{"formula": "Cu2SnS3", "sg": "Cc", "case": "+0.8% biaxial strain in the (100) plane", "xc": "PBE+D3", "strain-induced change in total energy [meV per atom]": 1.123, "mean biaxial stress (tension positive) [GPa]": 1.094}
{"formula": "Fe3CoPt3Ni5", "sg": "Pmm2", "case": "+3% equibiaxial strain in (001), other strain components zero", "xc": "EAM (force field)", "strain-induced change in total energy [meV per atom]": 23.07, "mean biaxial stress (tension positive) [GPa]": 9.836}
{"formula": "ordered Sc0.5In0.5N", "sg": "P3m1", "case": "ε_biax = -2% in the (0001) plane", "xc": "GGA-PBEsol", "strain-induced change in total energy [meV per atom]": 8.370, "mean biaxial stress (tension positive) [GPa]": -4.558}
{"formula": "SnPtS4", "sg": "P2/m", "case": "ε_biax = -1% in the (100) plane", "xc": "PBE+D3(BJ)", "strain-induced change in total energy [meV per atom]": 2.220, "mean biaxial stress (tension positive) [GPa]": -1.779}
{"formula": "PtCu", "sg": "P4mm", "case": "uniaxially strained by -4.5% along [100], zero transverse strain", "xc": "LDA", "remark": "doubtful", "strain-induced change in total energy [meV per atom]": 37.24}
{"formula": "Sr2ZrSnO6", "sg": "I4/m", "case": "ε_biax = +0.75% in the (100) plane", "xc": "MACE-MPA-0 (machine-learned potential)", "strain-induced change in total energy [meV per atom]": 1.387, "mean biaxial stress (tension positive) [GPa]": 2.083}
{"formula": "BaTe2", "sg": "I4/mcm", "case": "+2% biaxial strain in the (001) plane", "xc": "PET-OMAD-S (machine-learned potential)", "strain-induced change in total energy [meV per atom]": 5.224, "mean biaxial stress (tension positive) [GPa]": 1.119}
{"formula": "BeZn3Te4", "sg": "P3m1", "case": "+5.4% shear, axes [1-100] and [0001]", "xc": "LDA", "strain-induced change in total energy [meV per atom]": 5.463, "shear stress component [GPa]": 1.271}
{"formula": "ordered Ge1.5Si1.5N4", "sg": "R3", "case": "-3.6% equibiaxial strain in (0001), other strain components zero", "xc": "MACE-MPA-0+D3(BJ) (machine-learned potential)", "strain-induced change in total energy [meV per atom]": 49.45, "mean biaxial stress (tension positive) [GPa]": -21.98}
{"formula": "TiSiO4", "sg": "Pmma", "case": "+2.25% equibiaxial strain in (001), other strain components zero", "xc": "vdW-DF-cx", "strain-induced change in total energy [meV per atom]": 14.75, "mean biaxial stress (tension positive) [GPa]": 4.847}
{"formula": "δ-WN", "case": "uniaxial strain ε = +3.6% along [1-100]", "xc": "GGA-PBEsol", "remark": "doubtful", "strain-induced change in total energy [meV per atom]": 21.40}
{"formula": "Mn4Se3Te", "sg": "Pmm2", "case": "-3.6% uniaxial strain along [100], other dimensions held", "xc": "MACE-MPA-0 (machine-learned potential)", "strain-induced change in total energy [meV per atom]": 6.783, "tension-positive uniaxial stress [GPa]": -2.880}
{"formula": "Li2CoCl4", "sg": "Cmmm", "case": "+1% uniaxial strain along [010]", "xc": "SevenNet-l3i5 (machine-learned potential)", "strain-induced change in total energy [meV per atom]": 0.153, "tension-positive uniaxial stress [GPa]": 0.248}
{"formula": "HfZrSnSe6", "sg": "P3m1", "case": "ε_biax = +2% in the (0001) plane", "xc": "PET-OMat-S+D3(BJ) (machine-learned potential)", "strain-induced change in total energy [meV per atom]": 8.335, "mean biaxial stress (tension positive) [GPa]": 2.597}
{"formula": "HfZrO4", "sg": "I41/a", "case": "+3% biaxial strain in the (001) plane", "xc": "GGA-PBE", "strain-induced change in total energy [meV per atom]": 32.83, "mean biaxial stress (tension positive) [GPa]": 14.54}
{"formula": "hexagonal BN", "case": "+0.75% shear, axes [11-20] and [1-100]", "xc": "rev-vdW-DF2", "strain-induced change in total energy [meV per atom]": 0.541, "shear stress component [GPa]": 2.564}
{"formula": "ordered Si0.5Ge0.25Sn0.25", "sg": "R3m", "case": "ε_biax = -3% in the (10-10) plane", "xc": "PET-MAD-S 1.6 (machine-learned potential)", "strain-induced change in total energy [meV per atom]": 18.22, "mean biaxial stress (tension positive) [GPa]": -4.276}
{"formula": "PbCl2", "case": "2D slab, strained +3% along both in-plane axes", "xc": "GGA-PBE", "strain-induced change in total energy [meV per atom]": 6.717, "average in-plane stress (tensile positive) [N/m]": 0.608}
{"formula": "SiGe9", "sg": "Imm2", "case": "-1.5% biaxial strain in the (100) plane", "xc": "GFN1-xTB (tight binding)", "strain-induced change in total energy [meV per atom]": 4.344, "mean biaxial stress (tension positive) [GPa]": -1.896}
{"formula": "ordered Ge0.25Si0.75", "sg": "Cm", "case": "uniaxial strain ε = +0.75% along [100]", "xc": "Tersoff (force field)", "strain-induced change in total energy [meV per atom]": 0.507, "tension-positive uniaxial stress [GPa]": 1.056}
{"formula": "TaW2SnSe3S5", "sg": "P3m1", "case": "ε_biax = +0.8% in the (0001) plane", "xc": "PBE+D3(BJ)", "strain-induced change in total energy [meV per atom]": 1.468, "mean biaxial stress (tension positive) [GPa]": 1.482}
{"formula": "GeSi3C3Sn", "sg": "C2", "case": "+4.5% biaxial strain in the (001) plane", "xc": "GGA-PBEsol", "strain-induced change in total energy [meV per atom]": 46.11, "mean biaxial stress (tension positive) [GPa]": 11.36}
{"formula": "GaAlNP", "sg": "Pmm2", "case": "+2% biaxial strain in the (001) plane, other dimensions held", "xc": "r²SCAN+D3(BJ)", "strain-induced change in total energy [meV per atom]": 10.55, "mean biaxial stress (tension positive) [GPa]": 5.518}
{"formula": "In4S3Se3", "sg": "P2/m", "case": "-1.5% biaxial strain in the (001) plane", "xc": "PBE+D3(BJ)", "strain-induced change in total energy [meV per atom]": 4.284, "mean biaxial stress (tension positive) [GPa]": -1.942}
{"formula": "TaNb3As2P2", "sg": "Cm", "case": "-1.6% uniaxial strain along [010]", "xc": "PET-OMat-S (machine-learned potential)", "strain-induced change in total energy [meV per atom]": 2.724, "tension-positive uniaxial stress [GPa]": -3.278}
{"formula": "LuYO3", "sg": "P3m1", "case": "ε_biax = +1% in the (0001) plane", "xc": "PET-OMat-S (machine-learned potential)", "strain-induced change in total energy [meV per atom]": 2.373, "mean biaxial stress (tension positive) [GPa]": 2.826}
{"formula": "ordered Hf0.4Zr0.6O2", "sg": "I4/mmm", "case": "ε_biax = +3% in the (001) plane", "xc": "GGA-PBE", "remark": "doubtful", "strain-induced change in total energy [meV per atom]": 34.30}
{"formula": "high-temperature clinoenstatite (MgSiO3)", "sg": "C2/c", "case": "-0.5% biaxial strain in the (010) plane", "xc": "GGA-PBE", "strain-induced change in total energy [meV per atom]": 0.489, "mean biaxial stress (tension positive) [GPa]": -1.226}
{"formula": "NaNiSe2", "sg": "C2/c", "case": "+2% equibiaxial strain in (001), other strain components zero", "xc": "PET-OMat-S (machine-learned potential)", "remark": "doubtful: it relaxed to a cell whose proportions differ from the given one's by over 8%", "strain-induced change in total energy [meV per atom]": 4.103, "mean biaxial stress (tension positive) [GPa]": 1.365}
{"formula": "NbMo3N4", "sg": "P-6m2", "case": "ε_biax = -0.5% in the (0001) plane", "xc": "PET-OMat-S (machine-learned potential)", "strain-induced change in total energy [meV per atom]": 0.981, "mean biaxial stress (tension positive) [GPa]": -3.088}
{"formula": "ordered Si0.5Ge0.5", "sg": "Pmma", "case": "-3% equibiaxial strain in (100), other strain components zero", "xc": "rSCAN", "strain-induced change in total energy [meV per atom]": 28.04, "mean biaxial stress (tension positive) [GPa]": -7.411}
{"formula": "rutile (TiO2)", "case": "ε_biax = -3% in the (001) plane", "xc": "GFN1-xTB (tight binding)", "strain-induced change in total energy [meV per atom]": 14.05, "mean biaxial stress (tension positive) [GPa]": -8.658}